HSE06 hybrid DFT predicts that the Nb_Hf–Si_Hf complex in monoclinic HfO2 (charge 0, spin 1/2, about C1 symmetry, nucleus: O with 2 Hf at 2.04 to 2.10 Å and 1 Nb at 2.07 Å, 2.07 Å from the atom with the most spin) has a principal ¹⁷O hyperfine value (smallest in size) of -3.48 MHz, a principal ¹⁷O hyperfine value (middle in size) of 6.05 MHz, a principal ¹⁷O hyperfine value (largest in size) of 7.70 MHz and a core-polarization part of the isotropic ¹⁷O hyperfine coupling of 1.22 MHz.

HSE06 hybrid DFT predicts that the Al_Zr–V_O complex in ordered Hf0.5Zr0.5O2 [Pc] (polar orthorhombic phase, Hf and Zr in alternate (001) planes, charge 0, spin 1/2, on the O site with 2 Hf and 2 Zr at a mean 2.19 Å, about C1 symmetry, nucleus: O with 2 Hf at 2.14 to 2.23 Å and 2 Zr at 2.16 to 2.24 Å, 2.24 Å from the atom with the most spin) has a principal ¹⁷O hyperfine value (smallest in size) of -4.44 MHz, a principal ¹⁷O hyperfine value (middle in size) of -5.04 MHz, a principal ¹⁷O hyperfine value (largest in size) of -15.3 MHz and a core-polarization part of the isotropic ¹⁷O hyperfine coupling of 1.67 MHz.

HSE06 hybrid DFT gives Y on Zr's site in monoclinic ZrO2 [P21/c] (charge 0, spin 1/2, about C1 symmetry, nucleus: O with 3 Zr at 2.05 to 2.17 Å, 2.77 Å from the atom with the most spin) (remark: a lower, rearranged state exists) a principal ¹⁷O hyperfine value (smallest in size) of 0.07 MHz, a principal ¹⁷O hyperfine value (middle in size) of -0.31 MHz, a principal ¹⁷O hyperfine value (largest in size) of -29.5 MHz and a core-polarization part of the isotropic ¹⁷O hyperfine coupling of 8.26 MHz.

HSE06 hybrid DFT gives N on O's site next to Sn on Ga's site in β-Ga2O3 [C2/m] (charge +1, spin 1/2, on the Ga site with 6 O at a mean 2.00 Å and the O site with 3 Ga at a mean 1.87 Å, about Cs symmetry, nucleus: O with 3 Ga at 1.85 to 1.98 Å, 2.66 Å from the atom with the most spin) a principal ¹⁷O hyperfine value (smallest in size) of -12.8 MHz, a principal ¹⁷O hyperfine value (middle in size) of -12.9 MHz, a principal ¹⁷O hyperfine value (largest in size) of -44.2 MHz and a core-polarization part of the isotropic ¹⁷O hyperfine coupling of 8.57 MHz.

HSE06 hybrid DFT gives N on O's site next to a vacancy of Al in theta-Al2O3 [C2/m] (charge -2, spin 1, on the Al site with 4 O at a mean 1.77 Å and the O site with 3 Al at a mean 1.83 Å, about Cs symmetry, nucleus: O with 4 Al at 1.80 to 2.03 Å, 2.68 Å from the atom with the most spin, mean of 2 alike) a principal ¹⁷O hyperfine value (smallest in size) of -1.87 MHz, a principal ¹⁷O hyperfine value (middle in size) of -2.01 MHz, a principal ¹⁷O hyperfine value (largest in size) of -8.67 MHz and a core-polarization part of the isotropic ¹⁷O hyperfine coupling of 1.50 MHz.

HSE06 hybrid DFT gives the Y_Ge defect in rutile GeO2 (charge +1, spin 1, about C2v symmetry, nucleus: O with 3 Ge at 1.87 to 1.92 Å, 2.55 Å from the atom with the most spin, mean of 4 alike) a principal ¹⁷O hyperfine value (smallest in size) of 1.30 MHz, a principal ¹⁷O hyperfine value (middle in size) of 1.43 MHz, a principal ¹⁷O hyperfine value (largest in size) of -7.33 MHz and a core-polarization part of the isotropic ¹⁷O hyperfine coupling of 2.24 MHz.

HSE06 hybrid DFT predicts that the Si_Y–V_O complex in bixbyite O3Y2 (charge +2, spin 1/2, on the Y site with 6 O at a mean 2.28 Å, about C1 symmetry, nucleus: O with 4 Y at 2.20 to 2.36 Å, 6.06 Å from the atom with the most spin) has a principal ¹⁷O hyperfine value (smallest in size) of -9.16 MHz, a principal ¹⁷O hyperfine value (middle in size) of -9.21 MHz, a principal ¹⁷O hyperfine value (largest in size) of -13.3 MHz and a core-polarization part of the isotropic ¹⁷O hyperfine coupling of 0.90 MHz.

HSE06 hybrid DFT gives B on Mg's site next to N on O's site in MgO [Fm-3m] (charge -1, spin 1/2, about Cs symmetry, nucleus: O with 5 Mg at 1.97 to 2.05 Å, 2.89 Å from the atom with the most spin) (remark: this charge is never the stable one) a principal ¹⁷O hyperfine value (smallest in size) of -30.8 MHz, a principal ¹⁷O hyperfine value (middle in size) of -30.9 MHz, a principal ¹⁷O hyperfine value (largest in size) of -43.7 MHz and a core-polarization part of the isotropic ¹⁷O hyperfine coupling of 2.77 MHz.